Computed values

| compound | space group | system | method | remark | γ_surf [J/m²] |
|---|---|---|---|---|---|
| tetragonal PtIrTiMg(100) surface | I-4m2, No. 119 | 4.1 Å thick film | r2SCAN+SOC | doubtful: it includes the strain energy of another functional's geometry | 1.85 |